[DFT-HSE06] Ag₃SbF₁₂ in P1̄: maximum absolute site-projected moment within Ag spheres = 0.58 Bohr magnetons